First-principles data

the gas-phase ligand exchange via proton transfer WCl$_{5}$ + (CH$_{3}$)$_{3}$CNH$_{2}$ → W((CH$_{3}$)$_{3}$CNH)Cl$_{4}$ + HCl was studied in ωB97M-V//ωB97X-D3(BJ), where its Eckart tunneling factor at the highest transition state (100 °C) equals 1.2, its Eckart tunneling factor at the highest transition state (200 °C) equals 1.1, its Eckart tunneling factor at the highest transition state (300 °C) equals 1.1 and its Eckart tunneling factor at the highest transition state (400 °C) equals 1.1.
Within LAK on r2SCAN geometries, an O atom (bonded to 2 In and 2 Zn; 2.64 Å from the defect) at interstitial H (charge -1; as H on metal; nearest metals In at 2.0 Å, In at 2.1 Å, Zn at 2.4 Å, Zn at 2.6 Å and Zn at 2.7 Å) in amorphous In-Zn oxide (In:Zn = 1:3) (remark: such values missed their lab check; a learned potential made the glass; usually not the lowest form at this charge; the sign means little, as η is near 1) is found to have a quadrupole coupling C_Q of ¹⁷O of -1.95 MHz.
An ordered monolayer of the phosphonic acid C11H25O3P (R-PO(OH)2 → RPO3H* + ½ H2, R = undecyl) on bare TiN(100) (3.74 molecules per nm², 1 per cell) was studied in r2SCAN+rVV10 on rev-vdW-DF2 geometries (remark: this kind of calculation missed its lab check; such changes were mostly too negative), where its change in work function on coating equals 0.64 eV.
the gas-phase formation of GeH$_{3}$Cl and SiH$_{3}$Cl from GeH$_{4}$ and SiH$_{2}$Cl$_{2}$ via ligand exchange was studied in r2SCAN-D4//ωB97X-D3(BJ) (remark: not checked against measurements), where its reaction enthalpy at 298 K equals 30.7 kJ/mol.
Within r2SCAN, cleavage on the (100) plane of PtAl2 (space group Fm-3m) (fluorite-type structure, cut between atomic planes 1.47 Å apart, with Pt outermost on one side and Al on the other) is found to have a traction (at a rigid opening of 0.15 Å) of 10.3 GPa, a traction (at a rigid opening of 0.3 Å) of 17.0 GPa, a traction (at a rigid opening of 0.45 Å) of 20.9 GPa, a traction (at a rigid opening of 0.6 Å) of 22.7 GPa, a traction (at a rigid opening of 0.7 Å) of 23.0 GPa and a traction (at a rigid opening of 0.8 Å) of 22.7 GPa.
atomic F adsorbed on α-cristobalite SiO2(101) with 2.4 OSiMe3 and 2.4 OH per nm² (coverage 0.61 per nm²) was studied in rev-vdW-DF2//r2SCAN+rVV10 (remark: not checked against measurements; distant slab atoms move, so it may depend on the cell's size; one of several forms of this termination; at best metastable, as a reacted form is lower in r2SCAN+rVV10), where its adsorption energy (negative if bound) equals -1.64 eV and its adsorption energy (against half a free F2 molecule) equals -0.46 eV.
Within HSE06, oxygen vacancy (V_O) close to the interface between amorphous Al$_{2}$O$_{3}$ and amorphous In$_{3}$GaZn$_{2}$O$_{8}$ (d = 2.1 Å from interface 2 into a-Al$_{2}$O$_{3}$, local coordination 2 × Al) (remark: one site in one model; not converged with the cell's size; a lower structure may be missing; this method missed its lab check) is found to have an effective correlation energy U (charge +1) of -1.48 eV.
The etch step *Ga + *OH + HF(g) + HF(g) → *Ga-F + HF(g) + H2O(g) (HF turning OH into H2O, with a second HF as the proton's relay) on (OH + H)/GaN(10$\bar{1}$0) (1 OH per top Ga site, 1 H per top N site) (0.99 nm² supercell) was studied in HSE06-D3(BJ)//r2SCAN+rVV10 (remark: the saddle covers only a later part of the step), where its calculated gap of the thin slab with its surface states (at the transition state) equals 3.84 eV.